First-principles data

When Hf2ZrIrAg2Al3 (Amm2, orthorhombic) is calculated with r²SCAN, the ε2 at 0.5 eV excluding the intraband (Drude) term is 47, the ε2 at 0.75 eV excluding the intraband (Drude) term is 30, the ε2 at 1 eV excluding the intraband (Drude) term is 29, the ε2 at 1.25 eV excluding the intraband (Drude) term is 28, the ε2 at 1.5 eV excluding the intraband (Drude) term is 24 and the ε2 at 2 eV excluding the intraband (Drude) term is 15.

When Ta3Mo(PO4)6 (R3, rhombohedral) is calculated with r2SCAN+U, the bulk modulus B is 63 GPa.

When Sc3FeGa3Sn2 (P-62m, hexagonal) is calculated with r²SCAN, the absolute value of the spin moment μS at the Fe site (SOC included) is 1.46 μ_B.

When Pd5Pt (Cmmm, orthorhombic) is calculated with r²SCAN, the Curie transition temperature is 310 K, the mean-field estimate of the ordering temperature is 379 K, the Weiss temperature θW is 378 K and the magnon bandwidth W is 761 meV.

We ran r2SCAN+U on Ca2NiTe4O10Cl2 (P-1, triclinic) and found that its electron effective mass along a direction 5° from [101] is 1.3 m₀, its electron effective mass along a direction 13° from [11−1] is 1.9 m₀ and its electron effective mass along a direction 17° from [1−10] is 2.6 m₀.

When AgSbS2 (Fdd2, orthorhombic) is calculated with r²SCAN, the a-axis electron effective mass is 0.28 m₀, the me*[001] is 0.44 m₀ and the b-axis electron effective mass is 0.90 m₀.

When K3Sc2InO6 (C2/m, monoclinic) is calculated with r²SCAN, the electron effective mass is 0.52 m₀.

We ran r²SCAN on BaSc2Si3O10 (P21/m) and found that its shear modulus is 58.1 GPa, its modulus of elasticity is 150 GPa, its negative ratio of transverse to axial strain is 0.29, its ρ_calc is 3.93 g cm⁻³, its B is 115 GPa and its universal elastic anisotropy index is 0.64.